Calculated properties

When Hf(MeCp)2Me(OMe) adsorbed on bare Ru(0001) (molecular adsorption, coverage 0.63 nm⁻²) is calculated with vdW-DF2 (remark: partly dissociated, with a bond stretched by over 18%; at best metastable, as a reacted form is lower in r2SCAN+rVV10), the shortest bond from adsorbate Hf to surface Ru is 2.81 Å.